DFT results

[r2SCAN+rVV10] Cd8Zn3AuTe12 (P1): ΔHf = -0.44 eV per atom